Computed values

DFT-PBEsol predicts that Cu4Se3Tl in P4/mmm (uniaxial strain ε = -3% along [001]) has an electronic DOS in a window of about ±0.2 eV centered on the Fermi energy of 0.375 states/eV per atom, an E_strain of 1.940 meV atom⁻¹ and a σ_uniaxial (tensile > 0) of -0.869 GPa.
DFT (r2SCAN) gives Ag6ZnSn in Pmm2 (at 10 GPa) an electronic DOS in a window of about ±0.2 eV centered on the Fermi energy of 0.301 states/eV per atom.
MS2 predicts that NbS2Se2W in P3m1 (-0.8% biaxial strain parallel to (0001)) has an electronic DOS in a window of about ±0.2 eV centered on the Fermi energy of 0.446 states/eV per atom.
DFT-PBEsol gives Si3CGe2 in I-4m2 (remark: doubtful) an electronic DOS in a window of about ±0.2 eV centered on the Fermi energy of 0.083 states/eV per atom.